Ba3HfTi2O9 (P-3m1, #164), electrons / r²SCAN+SOC / maximum power factor per unit relaxation time (PF/τ) at 300 K: 27 ×10¹⁰ W/(m K² s) / maximum power factor per unit relaxation time (PF/τ) at 600 K: 65 ×10¹⁰ W/(m K² s) / maximum power factor per unit relaxation time (PF/τ) at 900 K: 91 ×10¹⁰ W/(m K² s)
WO3 (Pbcm, #57), electrons / HSE06+SOC / maximum power factor per unit relaxation time (PF/τ) at 300 K: 11 ×10¹⁰ W/(m K² s) / maximum power factor per unit relaxation time (PF/τ) at 600 K: 28 ×10¹⁰ W/(m K² s) / maximum power factor per unit relaxation time (PF/τ) at 900 K: 49 ×10¹⁰ W/(m K² s)